DFT results

We ran r²SCAN+U on CoTe2O5 (Pbcn, orthorhombic) and found that its magnetic moment per atom is 0.00 μ_B/atom.
We ran r2SCAN meta-GGA on WMnP (tungsten manganese phosphide) (P21/m, monoclinic) and found that its magnetic moment per atom is 0.00 μ_B/atom.
When Tl2AgCrCl6 (thallium silver chromium chloride) (C2/m, monoclinic) is calculated with r²SCAN+U+rVV10, the magnetic moment per atom is 0.00 μ_B/atom.
When the Ta-Nb-V compound TaNb4V (P4/mmm, tetragonal) is calculated with r2SCAN meta-GGA, the magnetic moment per atom is 0.00 μ_B/atom.
We ran r2SCAN meta-GGA on Sr2CuAtO6 (C2/m, monoclinic) and found that its magnetic moment per atom is 0.00 μ_B/atom.
We ran r2SCAN meta-GGA on the Zr-V-Ag compound Zr2VAg (P4/mmm, tetragonal) and found that its magnetic moment per atom is 0.00 μ_B/atom.
When Ti3V2As3 (P63/mcm) is calculated with r2SCAN meta-GGA, the magnetic moment per atom is 0.06 μ_B/atom.
When Li3ScNp2Se6 (lithium scandium neptunium selenide) (C2/m, monoclinic) is calculated with r2SCAN meta-GGA, the magnetic moment per atom is 0.67 μ_B/atom.
We ran r2SCAN meta-GGA on the La-Mn-Fe compound La2MnFe2 (C2/m, monoclinic) and found that its magnetic moment per atom is 0.00 μ_B/atom.
When Li6FeBr6Cl2 (I4/mmm, tetragonal) is calculated with r²SCAN+U, the magnetic moment per atom is 0.00 μ_B/atom.
We ran r²SCAN+U+rVV10 on C5H18N2O21Se6V3 (P1, triclinic) and found that its magnetic moment per atom is 0.05 μ_B/atom.
We ran r2SCAN meta-GGA on Mo3Cr (Cmmm) and found that its magnetic moment per atom is 0.00 μ_B/atom.